Simulation summary

Task: estimate the DFT (LDA) result for tetragonal Pb3Si (P-4m2).
Answer: volume 33.8 Å³ per atom